Simulation summary

The reaction Si-O + H2 → Si-H + H-O of one molecule with one Si-O bond in non-crystalline Zn2SiO4 (at one 1.61 Å bond picked as typical, with the attacked Si bonded to 4 O, and the leaving O to 1 Si and 2 Zn at angles of 118° and 148° to the bond) was studied in r²SCAN+rVV10 (remark: not checked against measurements; a learned potential made the glass; the search is unsure in glasses with a metal), where its energy of the molecule beside the bond before it reacts (relative to the free gas and the empty glass) equals -0.12 eV.
gaseous MoCl5(NCO) (name: pentachloro(isocyanato)molybdenum) was studied in G0W0@ωB97X-D3(BJ)//ωB97X-D3(BJ) (remark: not checked against measurements), where its binding energy of occupied level 7 (counted from the highest, with levels of like energy grouped) equals 13.2 eV, its binding energy of occupied level 8 (counted from the highest, with levels of like energy grouped) equals 13.7 eV, its binding energy of occupied level 9 (counted from the highest, with levels of like energy grouped) equals 14.2 eV, its binding energy of occupied level 10 (counted from the highest, with levels of like energy grouped) equals 14.2 eV, its binding energy of occupied level 11 (counted from the highest, with levels of like energy grouped) equals 14.8 eV and its binding energy of occupied level 12 (counted from the highest, with levels of like energy grouped) equals 15.0 eV.
Within PBE0-D3(BJ)/SMD//B3LYP-D4, the In-As bond-breaking step in wet etching of InAs (modeled by the In(OH)2(H2O)-AsH2 cluster) by liquid water (3 further explicit waters, in pure water, hydrolysis) (remark: this method missed its lab check; the metal has fewer neighbors than in many solids, so may react far more easily than its film; the metal may hold too few waters; ωB97M-V's barriers on metals are below measured ones) is found to have a log10 of the Eyring rate per bond in s⁻¹ (25 °C, in pure water) of -2.9.
The etch step (*O)3SiF + H2O(g) → (*O)2SiF(OH) + *OH (H2O breaking the Si-O back bond; biaxially strained by -4%) on α-cristobalite SiO2(101) with 4.9 single silanols per nm² (1.50 nm² cell) was studied in RPBE//r²SCAN+rVV10 (remark: not checked against measurements), where its adsorption energy before reaction (negative if bound) equals -0.36 eV and its reaction energy (from the separated reactants to the product) equals 0.18 eV.
an interstitial Ag in phosphosilicate glass, one P to every eight Si (charge +2, Fermi level at mid-gap, mean over cells' lowest sites) was studied in HSE06 on r²SCAN geometries (remark: not checked against measurements; the glass is a bond-switching model; an electronic state is unsure), where its solution energy (against a free Ag atom) equals 2.47 eV.
Within PBEsol on r²SCAN geometries, the recoil ejection of O from the surface of Pt(111), with a quarter layer of O in fcc hollows (2×2) (kick along the outward normal to the O atom, which has 3 O-Pt bonds to the surface and is outermost, 1.07 nm² cell at 0 K) (remark: the same calculation in r2SCAN missed its lab check on differences between elements' cohesive energies) is found to have a frozen-atom removal energy (to take neutral O far away with every atom frozen) of 5.00 eV.
aqueous-phase Si–H scission of SiH2(OH)-H by the OH⁻ ion (3 further explicit waters, etchant at 1 mol/L, associative path) was studied in PBE0-D3(BJ)/SMD//B3LYP-D4 (remark: this method missed its lab check), where its Gibbs energy of the reactant complex relative to the separated reactants (25 °C) equals -12.5 kJ/mol, its Gibbs energy of the first transition state relative to the separated reactants (Si-O forms and H transfer, 25 °C) equals 43.2 kJ/mol, its Gibbs energy of the first intermediate relative to the separated reactants (adduct, 25 °C) equals 16.7 kJ/mol, its Gibbs energy of the second transition state relative to the separated reactants (Si-H breaks, 25 °C) equals 43.4 kJ/mol, its Gibbs energy of the second intermediate relative to the separated reactants (with the bond broken and a new group on the center, 25 °C) equals 10.8 kJ/mol and its Gibbs energy of the third transition state relative to the separated reactants (H transfer, 25 °C) equals 11.0 kJ/mol.
An O atom (bonded to 1 In and 3 Zn at 1.94 to 2.17 Å) in amorphous In-Zn-O with In:Zn = 1:2 (defect-free, quenched sample 4) was studied in LAK on r²SCAN geometries (remark: such values missed their lab check; a learned potential made the glass), where its quadrupole coupling C_Q of ¹⁷O equals 2.73 MHz.
Within RPBE, a regular Si-N bond near the interface of Si4O5N2 on Si(001) (0.9 Å into the Si from interface 1, total charge 0, reaction: Si-N + H2 → Si-H + H-N) (remark: one path at one site in one model; not checked against measurements) is found to have an energy of the initial state relative to the neutral site alone and H2 in the gas of 1.89 eV, an energy of the transition state relative to the neutral site alone and H2 in the gas of 3.20 eV and an energy of the final state relative to the neutral site alone and H2 in the gas of 1.31 eV.
Within DD-PBE0 on HSE06 geometries, Ga on Si's site next to interstitial Cr in diamond cubic Si (space group Fd-3m) (charge +1, spin 2, about Cs symmetry, nucleus: Si with 3 Si at 2.35 to 2.38 Å, 1 Ga at 2.53 Å and 1 Cr at 2.66 Å, 2.66 Å from the atom with the most spin, mean of 2 alike) (remark: the isotropic part lacks core polarization) is found to have an isotropic ²⁹Si hyperfine coupling a of 6.09 MHz and an axial ²⁹Si hyperfine coupling b (A∥ = a + 2b) of 2.17 MHz.
Within PBEsol ΔSCF on r²SCAN geometries, an O atom (bonded to 4 Hf at 2.11 to 2.32 Å; 2.5 Å from the defect's centre; 3.5 Å into the amorphous HfO2 from the electrode's outer plane) at H on O's site (1.3 Å outside the electrode's outer plane) in a stack of W(110)/a-HfO2/W(110) (+6.2 O/nm²) (remark: atoms' shifts narrowly missed their lab check; one small model of the interface; the stack has a lower, rebuilt form; the oxide's binding energies are probably too high) is found to have a core-level O 1s binding energy (from the Fermi level, calibrated to one measured line) of 531.35 eV.
Within DD-RSH-CAM, Ba on In's site in InAl3As4 (space group P-43m) (an ordered alloy) is found to have a distance from the Ba atom to its nearest neighbour, As (charge -1) of 2.96 Å and a displacement of the Ba atom from the lattice site (charge -1) of 0.47 Å.
Within HSE06 on r²SCAN geometries, an O atom (bonded to 2 In and 1 Zn; 2.82 Å from the defect) at an O vacancy (charge +2; the missing O was bonded to 2 In and 2 Zn; nearest metals Zn at 2.4 Å, In at 2.6 Å, Zn at 2.6 Å, In at 2.7 Å and In at 3.3 Å) in a-InGaZnO (In:Ga:Zn = 5:1:3) (remark: such values missed their lab check; a learned potential made the glass; includes a lasting rearrangement of the glass) is found to have a quadrupole coupling C_Q of ¹⁷O of 6.34 MHz.
Within HISS, a vacancy on an O site with N incorporated, near the interface of SiO2 on Si(001) (structure model 3) (0.4 Å into the amorphous SiO2 from interface 1) (remark: one site in one model; shallow levels aren't counted; the defect moves or rebonds away from this site; its rebonding leaves an atom further out short of a bond) is found to have a stable charge with the Fermi level at the VBM of Si of 1 e and a stable charge with the Fermi level at the CBM of Si of 0.00 e.
the reactant complex of the gas-phase reaction Ru(C2H5)Cp(CO) + Si(NH2)(OSiH3)3 → RuH(NHSi(OSiH3)3)(C2H5)Cp(CO) (singlet; second reactant: a molecular model of an amino group on oxide; surface modeled: silicon oxynitride) was studied in ωB97M-V//ωB97X-D3(BJ) (remark: not checked against measurements), where its enthalpy at 298 K relative to the separated reactants equals -55.9 kJ/mol.
Within r²SCAN+rVV10//rev-vdW-DF2, SiH2Cl2 adsorbed on the mixed cobalt/silicon-terminated (100) face of CoSi already covered with 4.3 PF3 species per square nanometer (1.17 nm² cell) (remark: the same calculation in rev-vdW-DF2 missed its lab check on clean surfaces; the slab's lower magnetic state isn't used) is found to have an adsorption energy (negative if bound) of -1.15 eV.